[r2SCAN+rVV10] SiO₂(101) (α-cristobalite, 4.9 single silanols/nm²), reaction O-Y(C5H5)2* + H2O → O-Y(C5H5)(OH)* + CpH (co-reactant's ligand exchange; following O-H* + YCp3 → O-Y(C5H5)2* + CpH; the grafted Y is bonded to one O and one OH of the surface), 1.63 nm² cell: Y-O distance at the transition state (a bond that the reaction forms) = 2.21 Å, H-O distance at the transition state (a bond that the reaction forms) = 1.43 Å, H-C distance at the transition state (a bond that the reaction forms) = 1.26 Å, O-H distance at the transition state (a bond that the reaction breaks, shorter of two) = 1.05 Å, O-H distance at the transition state (a bond that the reaction breaks, longer of two) = 1.42 Å, Y-C distance at the transition state (a bond that the reaction breaks, shortest of 5) = 2.73 Å